First-principles data

When trigonal Bi2Pt [P31m, trigonal] ((0001)-plane biaxial strain: -4.5%) is calculated with GGA-PBEsol, the direction-averaged in-plane stress σ_ip (positive for tension) is -5.521 GPa.
We ran GGA-PBEsol on Ru2CoHf3B3 [Amm2, orthorhombic] ((100) plane strained biaxially by +2%, remaining dimensions unchanged) and found that its direction-averaged in-plane stress σ_ip (positive for tension) is 10.86 GPa.
We ran GGA-PBEsol on Cu5Ca [P6/mmm, hexagonal] ((11-20)-plane biaxial strain: -0.5%) (remark: doubtful) and found that its direction-averaged in-plane stress σ_ip (positive for tension) is -0.740 GPa.
We ran r²SCAN on Hf2ZnMgO6 [R3, rhombohedral] ((11-20) plane strained biaxially by +1%, remaining dimensions unchanged) and found that its direction-averaged in-plane stress σ_ip (positive for tension) is 4.036 GPa.